Calculated properties

amorphous InGaZnO4 quenched at 3 K/ps, H atom (of a hydroxyl; nearest O at 0.990 and 1.70 Å; its O has Zn at 1.94 Å (which has 4 O), In at 2.11 Å (5 O)) at interstitial H (charge +1; as a hydroxyl; nearest metals Zn at 2.5 Å, In at 2.6 Å, Ga at 2.9 Å, Zn at 2.9 Å and Zn at 3.1 Å) | LAK on r²SCAN geometries (remark: such values missed their lab check, which had only other elements; a learned potential made the glass; includes a lasting rearrangement of the glass) | ²H QCC (C_Q): 0.213 MHz | EFG asymmetry parameter η: 0.04